First-principles data

Mg8Ag6Sn, (10-11) film, about 13 Å thick (on the ordered crystal's own axes)
functional: r²SCAN
work function: 4.03 eV

Y3Rh2AgIn3 (P31m), neutral Y-on-Rh antisite, 27-atom cell, from the pure elements
functional: r²SCAN
formation energy: 2.53 eV

V-Rh-Co compound V6RhCo (Pm-3, #200), nickel on the cobalt site, 1 in 4
functional: HLE17
density of states within about 0.4 eV of the Fermi level: 1.282 states/eV per atom

lanthanum oxide LaO3 (Cmcm, #63), (001)-oriented surface, 10.4 Å film
functional: r²SCAN
remark: doubtful: the cell's symmetry or starting geometry may have kept it from a lower structure
work function: 4.63 eV

Al2BP2As (P3m1, #156), tin on the aluminum site (site 4 of 4), 1 in 16
functional: HSE06
calculated widest gap near the Fermi level: 1.186 eV
calculated gap between filled and empty levels: 0.000 eV

VMo2NbS8 (Cm), neutral S vacancy (site 8 of 8), 24-atom cell
functional: rVV10
mean outward shift of the defect site's first shell of neighbours: 0.135 Å
largest shift of a host atom: 0.481 Å

magnesium indium selenide MgIn5Se8 (I-4m2, #119), neutral indium vacancy defect (4-fold site), 28-atom cell
functional: r²SCAN
density of states within about 0.4 eV of the Fermi level: 0.537 states/eV per atom

B4P2AsSb (R3m, #160)
functional: GGA-PBEsol
lowest optical phonon at the zone centre (negative if imaginary): 95.47 cm⁻¹

In3GaTeSeS2 (Pm)
functional: PET-OMAD-S+D3(BJ) (machine-learned potential)
remark: doubtful: it relaxed to a cell whose proportions differ from the given one's by over 8%
bulk modulus: 38 GPa

Ga2AsSb (P1), Ge substituting for Ga (site 8 of 8), 1 in 16
functional: r²SCAN
remark: doubtful
substitution energy: 1.35 eV

lanthanum scandium indium oxide La2ScInO6 (P21/c, #14), (010)-oriented surface, 5.7 Å film
functional: LDA
calculated band gap: 2.86 eV

AlGaNP (P3m1, #156), neutral gallium vacancy defect, 36-atom cell
functional: r²SCAN
mean outward shift of the defect site's first shell of neighbours: 0.275 Å
largest shift of a host atom: 0.461 Å